1. parallel bilayer of H-MoTe2 in AbA AbA stacking, bottom-up stacking notation, uppercase anions: rev-vdW-DF2 (remark: not checked against measurements; sensitive to the choice of valence shells) total energy relative to the AbA BcB configuration 91.78 meV per unit cell, interlayer gap Δz between the interfacial atomic planes 4.170 angstrom
2. a bilayer of H-MoSTe (Te-Mo-S from the bottom) on WSe2 in AbA AbA stacking, sites lettered from the bottom, anions in capitals, strained to a common lattice: rev-vdW-DF2 (remark: not checked against measurements; sensitive to the choice of valence shells) total energy relative to the AbA BcB configuration 66.87 meV per unit cell, interlayer gap Δz between the interfacial atomic planes 3.968 angstrom
3. parallel-stacked bilayer WS₂ at the midpoint of the sliding path from AbA BcB to AbA CaC, biaxially strained by +2%, stacking written from the bottom layer up, anion sites capitalized: optB86b-vdW (remark: not checked against measurements; sensitive to the choice of valence shells) total energy relative to the AbA BcB configuration 15.76 meV per unit cell, interlayer gap Δz between the interfacial atomic planes 3.161 angstrom
4. parallel bilayer of MoSe2 with its upper layer shifted 5/12 of the cell's long diagonal from AbA AbA stacking, at +1% biaxial strain, sites lettered from the bottom, anions in capitals, AbA BcB is at 1/3: r²SCAN+rVV10 (remark: not checked against measurements) total energy relative to the AbA BcB configuration 9.00 meV per unit cell, interlayer gap Δz between the interfacial atomic planes 3.303 angstrom, change in electrostatic potential from the bottom vacuum to the top vacuum -33.0 mV
5. bilayer of WSSe (Se-W-S from the bottom) on MoSe2 midway between AbA BcB and AbA CaC stacking, atomic planes listed from the bottom, A/B/C for anions, layers strained to share one in-plane unit cell: r²SCAN+rVV10 (remark: not checked against measurements) total energy relative to the AbA BcB configuration 13.15 meV per unit cell, interlayer gap Δz between the interfacial atomic planes 3.400 angstrom, change in electrostatic potential from the bottom vacuum to the top vacuum -673.7 mV
6. bilayer of WSSe (S-W-Se from the bottom) on MoSSe (S-Mo-Se from the bottom) in AbA CaC stacking, atomic planes listed from the bottom, A/B/C for anions, layers strained to share one in-plane unit cell: optB86b-vdW (remark: not checked against measurements; sensitive to the choice of valence shells) total energy relative to the AbA BcB configuration 6.13 meV per unit cell, interlayer gap Δz between the interfacial atomic planes 3.143 angstrom